We ran r2SCAN on HSE06 geometries on a Si vacancy next to a substitutional S atom in Si (elemental silicon) (charge +1, spin 1/2, about Cs symmetry, nucleus: Si with 4 Si at 2.35 to 2.36 Å, 5.89 Å from the atom with the most spin) (remark: the isotropic part lacks core polarization) and found that its isotropic hyperfine interaction with the ²⁹Si nucleus is -12.7 MHz and its anisotropic ²⁹Si hyperfine constant b (A∥ = a + 2b) is -1.80 MHz.